Formula  Symmetry  Functional  Result
ordered Mg0.5Cd0.5O  #166  PET-OMAD-S (machine-learned potential)  C44 57.35 GPa; polycrystalline Poisson's ratio ν (Hill average) 0.288; longitudinal acoustic velocity (polycrystalline average) 6.174 km/s; shear sound speed (polycrystalline) 3.368 km/s; Debye temperature (elastic) 500.4 K
BaCa2Ag  #123  MACE-MPA-0 (machine-learned potential)  C44 10.66 GPa; polycrystalline Poisson's ratio ν (Hill average) 0.265; longitudinal acoustic velocity (polycrystalline average) 3.097 km/s; shear sound speed (polycrystalline) 1.751 km/s; Debye temperature (elastic) 172.2 K
Ta2NbSi2  #127  PET-OMat-S (machine-learned potential)  C44 113.7 GPa; Γ-point frequency of the computational cell's topmost phonon branch 444.5 cm-1; mixing energy relative to Nb3Si2 and Ta3Si2 in the P4/mbm structure 23.48 meV/atom; polycrystalline Poisson's ratio ν (Hill average) 0.293; longitudinal acoustic velocity (polycrystalline average) 5.488 km/s; shear sound speed (polycrystalline) 2.968 km/s
Hf3Te2Se  R32  PET-OMat-S (machine-learned potential)  C44 111.4 GPa; polycrystalline Poisson's ratio ν (Hill average) 0.246; longitudinal acoustic velocity (polycrystalline average) 4.441 km/s; shear sound speed (polycrystalline) 2.578 km/s; Debye temperature (elastic) 302.6 K
K3Ta2BiO9  P-3m1  MACE-MPA-0 (machine-learned potential)  C44 110.5 GPa; polycrystalline Poisson's ratio ν (Hill average) 0.226; longitudinal acoustic velocity (polycrystalline average) 6.343 km/s; shear sound speed (polycrystalline) 3.775 km/s; Debye temperature (elastic) 518.2 K
YScO3  #161  PET-OMAD-S (machine-learned potential)  C44 75.00 GPa; polycrystalline Poisson's ratio ν (Hill average) 0.291; longitudinal acoustic velocity (polycrystalline average) 7.196 km/s; shear sound speed (polycrystalline) 3.905 km/s; Debye temperature (elastic) 557.1 K
Cs3InCl6  #148  BLYP  C44 3.36 GPa; Γ-point frequency of the computational cell's topmost phonon branch 235.8 cm-1; polycrystalline Poisson's ratio ν (Hill average) 0.346; longitudinal acoustic velocity (polycrystalline average) 2.297 km/s; shear sound speed (polycrystalline) 1.114 km/s; Debye temperature (elastic) 107.7 K
Co5Ni  #123  MEAM (force field)  C44 105.5 GPa; polycrystalline Poisson's ratio ν (Hill average) 0.306; longitudinal acoustic velocity (polycrystalline average) 5.963 km/s; shear sound speed (polycrystalline) 3.151 km/s; Debye temperature (elastic) 471.0 K
HgInBiSe  R3m  PET-OMAD-S (machine-learned potential)  C44 9.85 GPa; polycrystalline Poisson's ratio ν (Hill average) 0.364; longitudinal acoustic velocity (polycrystalline average) 2.680 km/s; shear sound speed (polycrystalline) 1.241 km/s; Debye temperature (elastic) 129.2 K
CrCo4  #87  PET-OMat-S (machine-learned potential)  C44 162.0 GPa; polycrystalline Poisson's ratio ν (Hill average) 0.159; longitudinal acoustic velocity (polycrystalline average) 5.655 km/s; shear sound speed (polycrystalline) 3.602 km/s; Debye temperature (elastic) 532.2 K
Mg2LaAs2  P-3m1  PET-OMAD-S (machine-learned potential)  C44 40.00 GPa; polycrystalline Poisson's ratio ν (Hill average) 0.264; longitudinal acoustic velocity (polycrystalline average) 4.626 km/s; shear sound speed (polycrystalline) 2.618 km/s; Debye temperature (elastic) 301.7 K
Cs2AlH5  #123  PET-MAD-S 1.6 (machine-learned potential)  C44 14.99 GPa; polycrystalline Poisson's ratio ν (Hill average) 0.217; longitudinal acoustic velocity (polycrystalline average) 3.285 km/s; shear sound speed (polycrystalline) 1.976 km/s; Debye temperature (elastic) 239.6 K
AuInGa2  #123  PET-OMat-S (machine-learned potential)  C44 4.81 GPa; polycrystalline Poisson's ratio ν (Hill average) 0.444; longitudinal acoustic velocity (polycrystalline average) 2.371 km/s; shear sound speed (polycrystalline) 0.753 km/s; Debye temperature (elastic) 92.99 K
Mg2ScZrAu2Cu2  #115  PET-OMat-S (machine-learned potential)  C44 47.17 GPa; polycrystalline Poisson's ratio ν (Hill average) 0.358; longitudinal acoustic velocity (polycrystalline average) 4.069 km/s; shear sound speed (polycrystalline) 1.915 km/s; Debye temperature (elastic) 246.4 K
Ba5Sb2OS  #123  MACE-MPA-0 (machine-learned potential)  C44 16.86 GPa; polycrystalline Poisson's ratio ν (Hill average) 0.255; longitudinal acoustic velocity (polycrystalline average) 3.466 km/s; shear sound speed (polycrystalline) 1.989 km/s; Debye temperature (elastic) 196.6 K
BaCaCu  #107  PET-OMAD-S (machine-learned potential)  C44 9.72 GPa; polycrystalline Poisson's ratio ν (Hill average) 0.276; longitudinal acoustic velocity (polycrystalline average) 2.950 km/s; shear sound speed (polycrystalline) 1.640 km/s; Debye temperature (elastic) 171.5 K
MgZnAl  #216  HSE06 hybrid DFT  C44 36.14 GPa; polycrystalline Poisson's ratio ν (Hill average) 0.255; longitudinal acoustic velocity (polycrystalline average) 5.489 km/s; shear sound speed (polycrystalline) 3.146 km/s; Debye temperature (elastic) 385.4 K
MgHfPtZn  #216  DFT-LDA  C44 83.85 GPa; polycrystalline Poisson's ratio ν (Hill average) 0.341; longitudinal acoustic velocity (polycrystalline average) 4.257 km/s; shear sound speed (polycrystalline) 2.089 km/s; Debye temperature (elastic) 276.2 K
SrTiIrGa  #216  DFT (PBEsol)  C44 8.09 GPa; polycrystalline Poisson's ratio ν (Hill average) 0.438; longitudinal acoustic velocity (polycrystalline average) 3.840 km/s; shear sound speed (polycrystalline) 1.277 km/s; Debye temperature (elastic) 166.3 K
Cs2ZrBr6  #164  DFT (PBEsol)  C44 2.86 GPa; Γ-point frequency of the computational cell's topmost phonon branch 221.7 cm-1; polycrystalline Poisson's ratio ν (Hill average) 0.292; longitudinal acoustic velocity (polycrystalline average) 2.075 km/s; shear sound speed (polycrystalline) 1.125 km/s; Debye temperature (elastic) 114.7 K
NbPtSi  #186  PET-OMat-S (machine-learned potential)  C44 61.07 GPa; polycrystalline Poisson's ratio ν (Hill average) 0.369; longitudinal acoustic velocity (polycrystalline average) 4.817 km/s; shear sound speed (polycrystalline) 2.196 km/s; Debye temperature (elastic) 292.8 K
Y2PtPd  #225  DFT (PBEsol)  C44 38.60 GPa; intraband plasma frequency ω_p (isotropic average) 5.926 eV; orientationally averaged ρλ figure of merit 10.01 10⁻¹⁶ Ω m²; polycrystalline Poisson's ratio ν (Hill average) 0.347; longitudinal acoustic velocity (polycrystalline average) 4.108 km/s; shear sound speed (polycrystalline) 1.989 km/s
Sn6O  P-31m  GFN1-xTB (tight binding)  C44 26.29 GPa; polycrystalline Poisson's ratio ν (Hill average) 0.432; longitudinal acoustic velocity (polycrystalline average) 4.803 km/s; shear sound speed (polycrystalline) 1.659 km/s; Debye temperature (elastic) 214.0 K
Mg2AgAu4  #139  PET-OMat-S (machine-learned potential)  C44 35.20 GPa; polycrystalline Poisson's ratio ν (Hill average) 0.378; longitudinal acoustic velocity (polycrystalline average) 3.244 km/s; shear sound speed (polycrystalline) 1.437 km/s; Debye temperature (elastic) 180.0 K
MgAgZn2Se4  #121  PET-OMAD-S (machine-learned potential)  C44 20.97 GPa; polycrystalline Poisson's ratio ν (Hill average) 0.387; longitudinal acoustic velocity (polycrystalline average) 3.857 km/s; shear sound speed (polycrystalline) 1.656 km/s; Debye temperature (elastic) 193.4 K
Cd4ZnSSe4  #160  Stillinger-Weber (force field)  C44 27.95 GPa; polycrystalline Poisson's ratio ν (Hill average) 0.265; longitudinal acoustic velocity (polycrystalline average) 4.274 km/s; shear sound speed (polycrystalline) 2.417 km/s; Debye temperature (elastic) 270.1 K
SrCaLa2Rh  P4/mmm  MACE-MPA-0 (machine-learned potential)  C44 11.38 GPa; polycrystalline Poisson's ratio ν (Hill average) 0.313; longitudinal acoustic velocity (polycrystalline average) 3.454 km/s; shear sound speed (polycrystalline) 1.802 km/s; Debye temperature (elastic) 178.4 K
YPt2In  #225  DFT (PBEsol)  C44 39.80 GPa; polycrystalline Poisson's ratio ν (Hill average) 0.416; longitudinal acoustic velocity (polycrystalline average) 3.636 km/s; shear sound speed (polycrystalline) 1.377 km/s; Debye temperature (elastic) 174.8 K
ordered Ba0.5Ca0.5F  #166  PET-MAD-S 1.6 (machine-learned potential)  C44 22.31 GPa; polycrystalline Poisson's ratio ν (Hill average) 0.260; longitudinal acoustic velocity (polycrystalline average) 4.656 km/s; shear sound speed (polycrystalline) 2.651 km/s; Debye temperature (elastic) 293.8 K
IrGaGe  F-43m  DFT-LDA  C44 20.70 GPa; polycrystalline Poisson's ratio ν (Hill average) 0.444; longitudinal acoustic velocity (polycrystalline average) 4.064 km/s; shear sound speed (polycrystalline) 1.288 km/s; Debye temperature (elastic) 170.6 K
YInSSe  #160  MACE-MPA-0 (machine-learned potential)  C44 3.39 GPa; polycrystalline Poisson's ratio ν (Hill average) 0.304
KIrF6  #166  SevenNet-0 (machine-learned potential)  C44 4.65 GPa; polycrystalline Poisson's ratio ν (Hill average) 0.403; longitudinal acoustic velocity (polycrystalline average) 2.176 km/s; shear sound speed (polycrystalline) 0.876 km/s; Debye temperature (elastic) 116.9 K